Simulation summary

r2SCAN+SOC gives AlCu2BiS4 (I-42m) a SOC-induced valence-band spin splitting of 9 meV, a valence-band spin-splitting strength αv of 0.18 eV Å, a conduction band spin-splitting energy of 420 meV and a spin-splitting coefficient α for conduction electrons of 1.8 eV Å.